Simulation summary

crystal	case	functional	remark	result
aqueous cleavage of the Si-O bond of SiH-O at a corner of the cage Si4O6, whose other corners bear H (a cluster model of hydrogen silsesquioxane) by H3PO4	3 added explicit waters, c(etchant) = 1 mol/L, along the associative path	LC-ωPBE-D3(BJ)/SMD//B3LYP-D4	this method missed its lab check	free energy ΔG of the reaction intermediate referenced to infinitely separated reactants (adduct, 25 °C) 23.9 kJ mol⁻¹
aqueous OH⁻-induced Ge–Ge bond cleavage in Ge(OGeH₃)(GeH₃)₂–GeH₃, a cluster model for germanium beneath its native oxide	with 3 extra water molecules treated explicitly, 1 mol L⁻¹ etchant, direct pathway involving no adduct	PBE0-D3(BJ)/SMD//B3LYP-D4	this method missed its lab check; a structure keeps a stray imaginary mode	ΔG of the intermediate vs. separated reactants (bond broken, new group bound to the center, 25 °C) 63.7 kJ mol⁻¹
aqueous oxidation of the Si-Si bond of SiF-Si across the dimer of a nine-atom cage cut from Si(100) and capped with H (a cluster model of silicon) by HO2⁻	stepwise oxidation mechanism, 3 additional explicit waters, etchant concentration 1 mol/L	ωB97M-V/C-PCM//B3LYP-D4	this method missed its lab check	free energy ΔG of the reaction intermediate referenced to infinitely separated reactants (adduct, 25 °C) -26.8 kJ mol⁻¹; relative Gibbs energy of TS2 at 25 °C (forming Si-O, breaking Si-Si and O-O, transferring H, separated reactants = 0) -5.0 kJ mol⁻¹